When a surface Ga atom (bonded to 3 As, and to Cl of the adsorbate; 0.4 Å below the adsorbate-free surface's top heavy atom; one of 2 alike) beside intact adsorbed TiCl4 on clean GaAs(110) (coverage 0.74 per nm²) is calculated with r2SCAN+rVV10, the shortest Ga–As bond length is 2.42 angstrom, the d_max(Ga–As) is 2.53 angstrom and the length of the Ga-Cl bond to the adsorbed species is 2.36 angstrom.
We ran r2SCAN+rVV10 on a surface Ga atom (bonded to 3 As, and to F of the adsorbate; 0.5 Å below the adsorbate-free surface's top heavy atom) beside reacted SF6 (split into F3S (with no bond to the surface), F (on In), F (on As) and F (on Ga)) on bare In0.5Ga0.5As(110) (coverage 0.69 per nm²) (remark: the alloy is an ordered stand-in; other products may be lower) and found that its shortest Ga–As bond length is 2.43 angstrom, its d_max(Ga–As) is 2.52 angstrom and its length of the Ga-F bond to the adsorbed species is 1.87 angstrom.